KBS2 [R-3c] was studied in r2SCAN+rVV10, where its crystallographic density D_x equals 1.98 g cm⁻³, its E_hull (compound itself excluded from the hull) equals -45 meV atom⁻¹ and its atomisation energy per atom equals 4.35 eV per atom.

Zn5Te4S [Imm2] was studied in r2SCAN+rVV10, where its crystallographic density D_x equals 5.52 g cm⁻³, its E_hull (compound itself excluded from the hull) equals 30 meV atom⁻¹ and its atomisation energy per atom equals 2.74 eV per atom.

Within r2SCAN+rVV10, tetragonal Zn₃BeO₄ [I4̄2m] is found to have a crystallographic density D_x of 5.44 g cm⁻³, an E_hull (compound itself excluded from the hull) of 35 meV atom⁻¹ and an atomisation energy per atom of 4.49 eV per atom.

monoclinic Tl₂HfSe₃ [P2₁/m] was studied in r2SCAN+rVV10, where its crystallographic density D_x equals 8.22 g cm⁻³, its E_hull (compound itself excluded from the hull) equals -10 meV atom⁻¹ and its atomisation energy per atom equals 4.28 eV per atom.